Crystal; Symmetry; experiment; Theory; Remark; Result
AgNbLa₂; P1̄, #2; -; r²SCAN; the magnetic order is undecided; "maximum local magnetic moment 0.30 μB; spontaneous magnetization 0.12 T; spin polarization ratio at the Fermi energy (absolute value) 9 %; energy gain of the FM state over the most stable alternative spin configuration 0.0 meV per magnetic atom"
Cu₂KCl₄F; P1̄, #2; -; r²SCAN; -; "maximum local magnetic moment 0.63 μB; spontaneous magnetization 0.00 T; energy gain of the FM state over the most stable alternative spin configuration -4 meV per magnetic atom"
MnErSi; Pnma, #62; -; r²SCAN; 4f moments left out; "maximum local magnetic moment 3.56 μB; spontaneous magnetization 0.00 T; spin polarization ratio at the Fermi energy (absolute value) 0.00 %; energy gain of the FM state over the most stable alternative spin configuration -129 meV per magnetic atom"
Ru₃O₄; Pmn2₁, #31; -; r²SCAN; -; "maximum local magnetic moment 1.03 μB; spontaneous magnetization 0.00 T; spin polarization ratio at the Fermi energy (absolute value) 0.00 %"
La2NbO4; P4/mmm; -; r²SCAN; the magnetic order is undecided; "maximum local magnetic moment 0.05 μB; spontaneous magnetization 0.02 T; spin polarization ratio at the Fermi energy (absolute value) 5 %; energy gain of the FM state over the most stable alternative spin configuration 2 meV per magnetic atom"
Ba₄IrO₈; P2₁/m, #11; -; r²SCAN; -; "maximum local magnetic moment 1.13 μB; spontaneous magnetization 0.00 T; energy gain of the FM state over the most stable alternative spin configuration -19.4 meV per magnetic atom"
AlGaCo₃Mn; P3m1, #156; -; r²SCAN; -; "maximum local magnetic moment 3.28 μB; spontaneous magnetization 0.00 T; spin polarization ratio at the Fermi energy (absolute value) 0.00 %; energy gain of the FM state over the most stable alternative spin configuration -19 meV per magnetic atom"
Ti₂Zn₂O₅; P2/m, #10; -; r2SCAN+U; the magnetic order is undecided; "maximum local magnetic moment 0.65 μB; spontaneous magnetization 0.14 T; spin polarization ratio at the Fermi energy (absolute value) 69 %"
Cr₃Si₄O₁₂; C2, #5; -; r2SCAN+U+rVV10; the magnetic order is undecided; "maximum local magnetic moment 3.18 μB; spontaneous magnetization 0.11 T; energy gain of the FM state over the most stable alternative spin configuration -7 meV per magnetic atom"
NiZnO₂; C2/m, #12; -; r2SCAN+U; -; "maximum local magnetic moment 1.69 μB; spontaneous magnetization 0.00 T; energy gain of the FM state over the most stable alternative spin configuration -18 meV per magnetic atom"
ZrCu₃O₅; P1̄, #2; -; r²SCAN; -; "maximum local magnetic moment 0.60 μB; spontaneous magnetization 0.00 T; energy gain of the FM state over the most stable alternative spin configuration -40 meV per magnetic atom"
KCuNiF6; F-43m; -; HSE; -; "maximum local magnetic moment 1.69 μB; spontaneous magnetization 0.00 T"
RhY₂Sb; Pnma, #62; -; r²SCAN; -; "maximum local magnetic moment 0.07 μB; spontaneous magnetization 0.05 T; spin polarization ratio at the Fermi energy (absolute value) 9 %"
BiCrVTi₅; Amm2, #38; -; r²SCAN; -; "maximum local magnetic moment 2.94 μB; spontaneous magnetization 0.06 T; spin polarization ratio at the Fermi energy (absolute value) 1 %; energy gain of the FM state over the most stable alternative spin configuration 19 meV per magnetic atom"
InNiPt₂; Cmcm, #63; -; r²SCAN; -; "maximum local magnetic moment 0.83 μB; spontaneous magnetization 0.00 T; spin polarization ratio at the Fermi energy (absolute value) 0.00 %; energy gain of the FM state over the most stable alternative spin configuration -4 meV per magnetic atom"
MnN (manganese mononitride); P6₃/mmc, #194; MnN (θ, tetragonally distorted rocksalt, I4/mmm): ordered moment = 3.3 μB (for Mn, 298 K, neutron powder diffraction); r2SCAN+rVV10; -; "maximum local magnetic moment 3.25 μB; spontaneous magnetization 0.00 T; spin polarization ratio at the Fermi energy (absolute value) 0.00 %; energy gain of the FM state over the most stable alternative spin configuration -306 meV per magnetic atom"